HSE06 ΔSCF on r²SCAN+rVV10 geometries run on hydroxyl-terminated monoclinic HfO2 (-111) (terminal OH: 2.3 nm⁻², bridging OH: 2.3 nm⁻², H2O: 2.3 nm⁻²), surface Hf atom (bonded to 6 O, and to O of the adsorbate; 1.9 Å below the adsorbate-free surface's top heavy atom) beside the adsorbed product of the step O-H* + AlMe2(OiPr) → O-AlMe(OiPr)* + CH4, coverage 0.76 per nm² (remark: its lab check passed, but had no case like this; the product may have lower forms; less sure for a transition metal in a compound) finished: Hf 4f7/2 BE shift from the substrate signal = 0.30 eV